DD-RSH-CAM run on tellurantimony (antimony(III) telluride), Pd(i) defect (remark: a lower state may be missing; a further charge may be stable; this method missed its lab check) finished: sole stable charge state = 0.00 e